Calculated properties

Crystal	Space group	Case	Method	Remark	Result
monoclinic HfO2	-	point defect Co_i, N↑ − N↓ equivalent to 1 μB at q = -2 and 0 μB at q = -3	HSE06	one charge is never the lowest (negative U); may be a broken-symmetry spin state; such barriers missed their lab check, and real ones can be far lower	electron capture barrier E_b (classical, CCD, initial charge state q = -2) 0.10 eV; ΔE_b for e⁻ capture (Marcus), initial charge state -2 0.10 eV
zinc-blende Si0.5Ge0.5	-	point defect Mn_Si, ordered compound, not a random alloy, M_tot(q = -1) = 4 μB, M_tot(q = -2) = 5 μB	DD-r²SCAN	from an extrapolated curve; such barriers missed their lab check, and real ones can be far lower	classical hole capture barrier at charge -2 from the configuration coordinate diagram 1.43 eV
4H-SiC	-	point defect Be_C, quasi-cubic (k) C site, total magnetic moment 0 μB for q = +2 and 1 μB for q = +1, metastable configuration for q = +1	HISS	it has rearranged away from the named sites; one charge is never the lowest (negative U); from an extrapolated curve; such barriers missed their lab check, and real ones can be far lower	electron capture barrier E_b (classical, CCD, initial charge state q = +2) 1.31 eV
GaN	-	As_N-V_Ga complex, N↑ − N↓ equivalent to 1 μB at q = -2 and 0 μB at q = -3	DD-r²SCAN	such barriers missed their lab check, and real ones can be far lower	electron capture barrier E_b (classical, CCD, initial charge state q = -2) 0.00 eV; ΔE_b for e⁻ capture (Marcus), initial charge state -2 0.00 eV
Ge	-	point defect Cr_Ge, N↑ − N↓ equivalent to 2 μB at q = 0 and 3 μB at q = -1	HISS	may be a broken-symmetry spin state; the carrier changes its orbital on the way; from an extrapolated curve; such barriers missed their lab check, and real ones can be far lower	electron capture barrier E_b (classical, CCD, initial charge state q = 0) 0.49 eV; classical hole capture barrier at charge -1 from the configuration coordinate diagram 0.17 eV
InP	-	point defect V_In, overall spin moment 1 μB when the defect charge is 0, 2 μB when it is -1, metastable arrangement when it is 0	DD-r²SCAN	the same atoms are lower as another defect; may be a broken-symmetry spin state; the spin is unsure; from an extrapolated curve; such barriers missed their lab check, and real ones can be far lower	classical hole capture barrier at charge -1 from the configuration coordinate diagram 0.01 eV; Marcus barrier height for hole trapping at the defect with charge -1 0.01 eV
AlN	-	point defect H_i, overall spin moment 0 μB when the defect charge is +1, 1 μB when it is 0, metastable arrangement when it is +1	DD-r²SCAN	one charge is never the lowest (negative U); one vibration describes it poorly; from an extrapolated curve; such barriers missed their lab check, and real ones can be far lower	electron capture barrier E_b (classical, CCD, initial charge state q = +1) 0.04 eV; ΔE_b for e⁻ capture (Marcus), initial charge state +1 0.07 eV
α-quartz SiO2	-	F_i-H_i complex, N↑ − N↓ equivalent to 1 μB at q = -1 and 0 μB at q = -2	HISS	one charge is never the lowest (negative U); the pair isn't bound at some charges; such barriers missed their lab check, and real ones can be far lower	electron capture barrier E_b (classical, CCD, initial charge state q = -1) 0.01 eV; ΔE_b for e⁻ capture (Marcus), initial charge state -1 0.02 eV; Marcus barrier height for hole trapping at the defect with charge -2 1.31 eV
β-Si3N4	P63/m	Y on Si's site, net spin 1 μB at charge 0 and 0 μB at charge -1	HSE06	from an extrapolated curve; such barriers missed their lab check, and real ones can be far lower	classical hole capture barrier at charge -1 from the configuration coordinate diagram 0.00 eV; Marcus barrier height for hole trapping at the defect with charge -1 0.00 eV
beta-Ga2O3	C2/m	Pt on Ga's site, on the Ga site with 6 O neighbours at a mean 2.00 Å, net spin 1 μB at charge 0 and 0 μB at charge -1	HSE06	a lower electronic state was found; the carrier changes its orbital on the way; such barriers missed their lab check, and real ones can be far lower	electron capture barrier E_b (classical, CCD, initial charge state q = 0) 0.34 eV; ΔE_b for e⁻ capture (Marcus), initial charge state 0 0.31 eV
GaP	-	point defect O_P, N↑ − N↓ equivalent to 1 μB at q = 0 and 0 μB at q = -1	DD-r²SCAN	one vibration describes it poorly; from an extrapolated curve; such barriers missed their lab check, and real ones can be far lower	classical hole capture barrier at charge -1 from the configuration coordinate diagram 0.17 eV
α-Al2O3	No. 167	point defect Hf_Al, N↑ − N↓ equivalent to 1 μB at q = 0 and 0 μB at q = -1	HSE06	one vibration describes it poorly; such barriers missed their lab check, and real ones can be far lower	electron capture barrier E_b (classical, CCD, initial charge state q = 0) 0.54 eV